{"formula": "Fe1 Mn3 Si4", "sg": "R3, no. 146", "case": "(101̄1)-oriented surface", "xc": "r2SCAN meta-GGA", "r²SCAN adsorption energy of O [eV]": -0.77, "r²SCAN adsorption energy of N [eV]": -0.48, "E_ads(N) − E_ads(O) (r2SCAN) [eV]": 0.288}
{"formula": "Fe4 Nb1 Sc1", "sg": "F4̄3m, no. 216", "case": "(111)-oriented surface", "xc": "r2SCAN meta-GGA", "r²SCAN adsorption energy of O [eV]": -2.56, "r²SCAN adsorption energy of C [eV]": 0.91, "E_ads(C) − E_ads(O) (r2SCAN) [eV]": 3.472}